Calculated properties

| formula | symmetry | system | method | quadrupole coupling eQVzz/h of ⁶⁷Zn [MHz] | net spin on the atom (in its Voronoi cell) [electrons] |
|---|---|---|---|---|---|
| wurtzite zinc monoxide | P6_3mc | complex of a Li interstitial defect and a N-on-O substitution, charge +1, spin 1/2, about Cs symmetry, nucleus: Zn with 3 O at 1.93 to 1.94 Å and 1 N at 2.18 Å, 2.18 Å from the atom with the most spin | r2SCAN on HSE06 geometries | 33.5 | 0.061 |
| wurtzite aluminium nitride | P6_3mc | complex of a Zn-on-Al substitution and a Li-on-Al substitution, charge 0, spin 3/2, about Cs symmetry, nucleus: Zn with 4 N at 1.98 to 2.04 Å, part of the defect, 3.78 Å from the atom with the most spin | PBEsol on HSE06 geometries | 19.6 | 0.066 |